Computed values

Cd2 Cl1 P1 [#156], in the Cd2AsCl lattice | PBE | min. optical phonon freq. at Γ (imag. as negative) 34.13 cm⁻¹
NiAs-type nickel monotelluride [#194] | MACE-MPA-0 (machine-learned potential) | min. optical phonon freq. at Γ (imag. as negative) 82.53 cm⁻¹